Nb2C (diniobium carbide), (10-10) slab, about 11 Å thick, with W for the outermost Nb by PBE → electron work function 4.06 eV
RuWO5 [Pmma], Ta substituting for W, 1 in 4 by RPBE → density of states within about 0.4 eV of the Fermi energy 0.208 states/eV per atom
B4C2FeLu2Ni3 [C222] by PBE → density of states within about 0.4 eV of the Fermi energy 0.257 states/eV per atom
ZnSiAs2 (zinc silicon arsenide) [I212121], neutral V(Zn) center, under -1% of biaxial strain in the (100) plane (on the ordered crystal's own axes), 32-atom cell by PBEsol → average outward relaxation of the first-neighbor shell around the defect -0.260 Å, maximum atomic displacement in the host lattice 0.275 Å
CuNiZn2 [Pmmm], Co(Cu) center, under -2.4% of biaxial strain in the (010) plane ({001} on the underlying tetragonal axes), 25% Co by PBE → a 2.633 Å, b 3.524 Å, length of lattice vector c 5.303 Å, average distance from the impurity site to the 12 nearest atoms 2.589 Å, relative change in volume per atom -1.075 %
Al2AsP [Pmc21] by PBEsol → average volume per atom 21.6 Å^3/atom
(0 1 0)-oriented Al3AsBi3In surface [Cm], 11.1 Å film by r2SCAN+rVV10 → ionization potential (IP) 4.64 eV
(1 0 1)-oriented alpha-tungsten disilicide surface, 14.9 Å film by MACE-MPA-0 (machine-learned potential) → surface energy σ 2.24 J m-2
ReSi4V [C2/m] by revPBE (remark: doubtful: it includes the strain energy of another functional's geometry) → ΔEf -0.41 eV per atom
B2AlN3 [P3m1] by r2SCANh → theoretical largest energy gap near the Fermi level 4.395 eV, theoretical highest occupied to lowest unoccupied eigenvalue gap 4.395 eV
Ti2C [I41/amd], P substituting for C, 1 in 8 by RPBE (remark: doubtful: it includes the strain energy of another functional's geometry) → substitutional energy 0.83 eV
Mo3ReS8 [Pmm2] by LDA (remark: doubtful: it includes the strain energy of another functional's geometry) → ΔEf -0.94 eV per atom
Ga3Te2Se [C2/m] by PET-OMAD-S+D3(BJ) (machine-learned potential) → lowest ω_opt(Γ) (< 0 if imaginary) 38.43 1/cm
As2Sb2Se3Te3 [P-1] by PBE+D3(BJ) → a 4.034 Å, b 7.012 Å, length of lattice vector c 9.807 Å, density 6.242 g/cc, mean nearest-neighbor separation 2.760 Å, average distance from Se to its 3 nearest neighbors 2.796 Å
(10-11)-oriented trigonal GST124 surface, 7.5 Å film by PBE → electron work function 4.86 eV
Hf4S10Zr [C2/m], 2D sheet, 2 layers by PBE+D3(BJ) → mean nearest-neighbor separation 2.538 Å, height difference Δz between the highest and lowest atoms 8.701 Å, mean interlayer spacing ⟨d⟩ 5.778 Å
Nb2O8VW [Cmm2] by SevenNet-l3i5 (machine-learned potential) (remark: not the ground state; doubtful: it relaxed to a cell whose proportions differ from the given one's by over 8%) → shear modulus (VRH average) 64.86 GPa, modulus of elasticity (Hill average) 173.2 GPa, Poisson's ratio (Voigt–Reuss–Hill average) 0.335, longitudinal wave velocity of the polycrystalline aggregate 6.486 km s⁻¹, vt (polycrystal) 3.228 km s⁻¹, Debye temperature (elastic) 468.5 K
ZrFePdSi2 [I-4m2], (100) surface, 3.9 Å film by PBE (remark: doubtful) → density of states within about 0.2 eV of the Fermi energy 0.763 states/eV per atom
GeBi2Se2Te2 [R3m] by LDA (remark: doubtful: the gap is so narrow that the bands may be inverted) → directionally averaged hole effective mass (harmonic mean) 0.077 m0
AsPTe3 [C2/m], 2D sheet, 3 layers by HSE06@PBE → theoretical minimum direct band gap 0.853 eV
(11-20)-oriented AlB2GaN4 surface [P3m1], 7.2 Å film by PBE → surface energy σ 0.69 J m-2
(1 1 0)-oriented thortveitite-type indium disilicate surface, 15.6 Å film by PW91 → theoretical energy gap 2.31 eV
(1 0 0)-oriented Ge3Si surface [P-4m2], 9.9 Å film, hydrogen-capped by LDA → ionization potential (IP) 4.47 eV
CdO2Zn [Pmm2], neutral O(i) center, under +1% of biaxial strain in the (100) plane (on the ordered crystal's own axes), 32-atom cell by HSE06+D3(BJ)-ATM → theoretical largest energy gap near the Fermi level 1.609 eV, theoretical highest occupied to lowest unoccupied eigenvalue gap 1.609 eV
SiSn [Ama2], As(Si) center (3-fold site), 1 in 16 by PBEsol → density of states within about 0.4 eV of the Fermi energy 0.406 states/eV per atom
LiF (lithium fluoride) by HSE06@PBE → theoretical energy gap 11.04 eV; vs observed: band gap = 14.2 eV (bulk)
AlCu [P63/mmc], Mn(Cu) center, 1 in 18 by PBEsol → spin polarisation of the electronic states near the Fermi level -13.67 %, total spin moment per cell 1.76 Bohr magnetons, maximum local spin moment 2.054 Bohr magnetons
GeMoSi3W [P4mm] by MACE-MPA-0 (machine-learned potential) → average volume per atom 14.0 Å^3/atom
PtSeTe [P3m1] by rev-vdW-DF2 → density of states within about 0.2 eV of the Fermi energy 0.319 states/eV per atom
Hf2ZrSe6 [C2/m] by PET-MAD-S 1.6+D3(BJ) (machine-learned potential) → average volume per atom 25.2 Å^3/atom
(0 0 1)-oriented rocksalt barium oxide surface [Fm-3m], 13.7 Å film by PBEsol → surface energy σ 0.36 J m-2
orpiment (arsenic trisulfide), 2D sheet, 2 layers by r2SCAN+D3(BJ) → cleavage energy Ecl 0.33 J m-2